Computed values

The etch step (*Si)2Si(OH)2 + H2O(g) → (*Si)Si(OH)3 + *SiH (H2O breaking the Si-Si back bond; once the site has reacted with 1 H2O) on Si(111) with a monolayer of H (one on each outermost Si atom) (simulation cell of 1.15 nm²) was studied in r²SCAN+rVV10, where its zero-point energy term ΔZPE in the reaction barrier from the adsorbed state equals -0.05 eV, its zero-point energy correction to the TS energy with respect to the isolated reactants equals 0.05 eV, its ZPE correction to E_ads (before reaction) equals 0.1 eV and its zero-point vibrational energy (ZPVE) contribution to the reaction energy from isolated reactants to product equals 0.01 eV.